{"formula": "GaP/AlAs0.125P0.875 on AlAs0.125P0.875(001)", "xc": "HSE06 with spin–orbit coupling", "conduction band step from GaP to AlAs0.125P0.875 [eV]": -0.461, "valence band step from AlAs0.125P0.875 to GaP [eV]": 0.555, "calculated band gap of GaP [eV]": 2.075, "calculated band gap of AlAs0.125P0.875 [eV]": 2.169}